r²SCAN on r²SCAN+rVV10 geometries gives a surface Si atom (bonded to 3 Si, and to Ti of the adsorbate; 0.4 Å below the adsorbate-free surface's top heavy atom) beside intact adsorbed TiI4 on pristine p(2×2)-reconstructed Si(100) with buckled dimers (adsorbed at a surface density of 0.85 × 10¹⁴ per cm²) (remark: at best metastable, as a reacted form is lower; less sure, as electrons probably drifted into a level that the hole pulls down) a Bader charge of Si with the core hole (hole charge included) of -1.33 e.